First-principles data

compound & symmetry & functional & remark & frequency of the lowest Γ-point optical mode (negative values denote imaginary frequencies) [cm-1] \\
\hline
Au$_{5}$Cu$_{4}$ & I4/mmm, #139 & EAM (force field) & doubtful: it relaxed to a cell whose proportions differ from the given one's by over 8% & 70.42 \\
ordered SnS$_{0.25}$Se$_{0.75}$ & R$\bar{3}$m, #166 & vdW-DF-C09 & - & 38.48 \\